Computed values

| compound | symmetry | system | theory | remark | Bader charge of the B atom in charge state +3 [e] | Bader charge of the B atom in charge state 0 [e] | Bader charge of the B atom in charge state -1 [e] | Bader charge of the B atom in charge state -2 [e] |
|---|---|---|---|---|---|---|---|---|
| zinc-blende ZnS | F-43m | point defect B_S | r²SCAN | this charge state isn't settled | 0.94 | -0.60 | -0.67 | -0.70 |